Calculated properties

Task: estimate the DFT-r2SCAN result for an As dangling bond (backed by two Ga and one In) with S in place of the As near the interface of Al2O3 on In0.5Ga0.5As(110) (interface 1 (upper (110) face of In0.5Ga0.5As under Al2O3), 0.6 Å into In0.5Ga0.5As) (remark: one site in one model; one charge is only metastable; the carrier is trapped on other atoms nearby; the same calculation in HSE06 missed its lab check).
Answer: thermodynamic charge transition level ε(+1/0) referenced to the In0.5Ga0.5As valence band maximum -0.36 eV